{"compound": "a-InGaZnO₄ (low density, 5.24 g/cc)", "system": "In atom (bonded to 5 O; 3.97 Å from the defect) at interstitial H (charge -1; as a hydroxyl; nearest metals Ga at 2.5 Å, In at 2.6 Å, In at 2.9 Å, Ga at 2.9 Å and In at 3.0 Å)", "method": "HSE06 on r2SCAN geometries", "remark": "such values missed their lab check, which had only other elements; a learned potential made the glass; metals trap two of the electrons, and in HSE06 such forms are almost never as stable as charge +1; includes a lasting rearrangement of the glass", "¹¹⁵In quadrupolar coupling constant C_Q [MHz]": 168}
{"compound": "amorphous SiO₂ slab with 4.1 Si-bound CH₃ groups per nm² of surface", "system": "etch step (*O)2Si(CH3)2 + HF(g) → (*O)SiF(CH3)2 + *OH (HF breaking the Si-O back bond), cleavage of the 1.65 Å bond of the Si initially coordinated by O at 1.64 and 1.65 Å and C at 1.84 and 1.85 Å, cell area 1.45 nm²", "method": "r2SCAN+rVV10", "remark": "one patch of a glass that a learned potential made; one site of one small amorphous model; charges from the smooth valence density", "Bader charge on the reacting O in the TS [e]": -1.57, "Bader charge on the reacting Si in the TS [e]": 3.01, "Bader charge on the reacting F in the TS [e]": -0.81, "Bader charge on the reacting H in the TS [e]": 0.70}